{"formula": "amorphous SiO2 with 4.1 OH per nm²", "case": "(cyclopentadienyl)tris(dimethylamido)hafnium adsorbed on a full inhibitor layer of butyl(dimethylamino)dimethylsilane (bound by SiMe2(nBu)(NMe2) + H* → SiC6H15* + C2H7N; 2.1 per nm²), less one molecule per cell,, 1.45 nm² cell", "xc": "r2SCAN+rVV10", "remark": "one patch of a glass that a learned potential made; the slab has a lower form", "nearest-neighbour distance from the molecule's N to surface H [Å]": 1.65, "elevation of the precursor's Hf above the highest non-hydrogen atom of the undisturbed layer [Å]": -1.0, "net Bader charge of the adsorbed molecule [e]": 0.09}